{"formula": "(1̄11)-oriented monoclinic HfO₂ after surface hydroxylation (2.3 × 10¹⁴ terminal and 2.3 × 10¹⁴ bridging OH groups/cm²)", "case": "surface Hf atom (bonded to 6 O, and to F of the adsorbate; 1.6 Å below the adsorbate-free surface's top heavy atom) beside intact adsorbed SiF2, coverage 0.76 per nm²", "xc": "HSE06 ΔSCF on r²SCAN+rVV10 geometries", "remark": "its lab check passed, but had no case like this; its calibration, in a metal, may not carry over; less sure for a transition metal in a compound", "E_B(Hf 4f7/2) (adsorbate-free surface E_vac = 0, calibrated to one experimental line) [eV]": 21.76}
{"formula": "SiTi", "sg": "Pnma", "case": "Co in solid solution, rich limits set by the pure elements or spontaneous vacancies, ignoring other compounds", "xc": "optB86b-vdW on r²SCAN geometries", "remark": "not checked against measurements", "activation energy for interstitial diffusion at equilibrium under Ti-rich conditions, referenced to the most stable site [eV]": 3.63, "activation energy for interstitial diffusion at equilibrium under Si-rich conditions, referenced to the most stable site [eV]": 2.42}